{"compound": "GaCd2LiSe2S2", "space_group": "Fmm2", "method": "B1WC", "calculated band gap Eg [eV]": 2.5}
{"compound": "FeSi2", "system": "(110)-oriented film, about 8 Å thick, with manganese in place of the outermost iron", "method": "r²SCAN", "calculated band gap Eg [eV]": 0.0}
{"compound": "Zr4CoAg", "space_group": "P4/mmm", "method": "GGA-PBEsol", "calculated band gap Eg [eV]": 0.0}
{"compound": "BaGaSbF", "space_group": "P4/nmm", "method": "optB86b-vdW", "calculated band gap Eg [eV]": 0.0}
{"compound": "InCu3Se4(100) surface", "space_group": "I-42m", "system": "11.2 Å thick film", "method": "HISS", "calculated band gap Eg [eV]": 0.0}
{"compound": "Ag3Mg(0001) surface", "space_group": "P63/mmc", "system": "9.5 Å thick film", "method": "r²SCAN", "calculated band gap Eg [eV]": 0.0}
{"compound": "Ta2NbWC3", "space_group": "R3m", "system": "(11-20) surface, 6.2 Å film", "method": "r²SCAN", "calculated band gap Eg [eV]": 0.0}
{"compound": "PtTi2Si2(100) surface", "space_group": "P4/mbm", "system": "9.3 Å thick film", "method": "r²SCAN", "calculated band gap Eg [eV]": 0.0}